Calculated properties

[r2SCAN+rVV10] 2-atom Rh nanocluster on OH- and H-functionalized Si(100)-(2×1) (one of each per dimer, all OH along one edge of the row), lowest form found, including any reaction with the surface (remark: this method missed its lab check; may include a change of the surface itself; an atom lies within the surface; it reacts with the surface, and a lower structure may well be missing): energy per atom to break the cluster up completely into isolated adatoms on the surface = 0.18 eV